Calculated properties

## an extra He atom in amorphous MoN, mean over cells, at the highest saddle of the easiest endless path
r2SCAN results
remark: a learned potential made the glass
distance from He to the nearest host atom: 1.83 Å
coordination number of He: 5